Simulation summary

Cs2CrF6, (110)-oriented slab, around 13 angstroms thick, outermost fluorine swapped out for bromine by HSE06 hybrid DFT (remark: doubtful) => work function φ 6.75 eV
Mg3La2Pd2 (No. 12), (100) facet, 9.6-Å-thick slab by r2SCAN+SOC => work function φ 2.92 eV